DFT results

At the LAK on r2SCAN geometries level, an O atom (bonded to 1 In, 1 Ga and 2 Zn; 3.05 Å from the defect) at interstitial H (charge -1; as H on metal; nearest metals In at 1.8 Å, Zn at 1.9 Å, Zn at 2.1 Å, Zn at 2.3 Å and In at 3.2 Å) in amorphous InGaZnO4 cooled from the melt at 3 K/ps (remark: such values missed their lab check; a learned potential made the glass; usually not the lowest form at this charge; includes a lasting rearrangement of the glass) shows a ¹⁷O quadrupole coupling constant (C_Q) of -3.71 MHz.